tetragonal tin fluoride SnF4 in I4/mmm, #139, (001)-plane biaxial strain: +0.8% | LDA | average electron effective mass: 0.54 m_e